DFT results

Crystal & Space group & experimental value & Functional & Theoretical band gap [eV] \\
\hline
TlKGeSe$_{3}$ & C2/m, #12 & - & G0W0 with spin-orbit coupling & 2.40 \\
Hf$_{2}$Se$_{3}$S$_{3}$ & Pm, #6 & - & hybrid DFT (HSE06) & 1.31 \\
V$_{3}$TaO$_{6}$ & R3, #146 & - & r²SCAN+U & 0.54 \\
BaZrB$_{2}$O$_{6}$ & R-3c, #167 & - & DD-r²SCANH with spin-orbit coupling & 7.76 \\
TaBa$_{2}$S$_{4}$ & I4/mmm, #139 & - & r²SCAN+rVV10 & 0.00 \\
ScAuS$_{2}$ & R-3m, #166 & - & hybrid DFT (HSE06) & 2.07 \\
Ga2SbP & I-42d & - & r²SCAN+rVV10 & 1.24 \\
AlSiO$_{3}$ & P-31m, #162 & - & hybrid DFT (HSE06) & 6.83 \\
Sr5Bi3O12 & P-1 & - & DFT (r2SCAN) & 0.00 \\
Sc$_{4}$SeS$_{5}$ & C2/m, #12 & - & hybrid DFT (HSE06) & 0.99 \\
SnFe$_{5}$ & P-3m1, #164 & - & DFT-PBEsol & 0.00 \\
MgSiO$_{3}$ post-perovskite & - & MgSiO3 (enstatite, Pbca): band gap = 8.8 eV (300 K, normal-incidence specular reflectance) & hybrid DFT (HSE06) & 7.03 \\